crystal & space group & functional & energy of formation [eV/atom] \\
\hline
CaMgGe & P-62m & r²SCAN+D3(BJ) & -0.66 \\